{"formula": "rhombohedral AcGaO₃", "sg": "R3̄c", "xc": "r2SCAN", "εs": 29.7}
{"formula": "cubic KLiBaZnF₆", "sg": "F4̄3m", "xc": "r2SCAN", "εs": 10.7}
{"formula": "CaAl2Si2O8", "sg": "P21", "xc": "r2SCAN", "εs": 6.0, "experiment": "CaAl2Si2O8 (anorthite, P-1): static permittivity = 6.88"}
{"formula": "orthorhombic lead iodide (PbI₂)", "sg": "Pnma", "xc": "r2SCAN+rVV10", "εs": 30.3, "experiment": "PbI2 (P-3m1): static permittivity = 20.8 (at 0.5 to 1 MHz)"}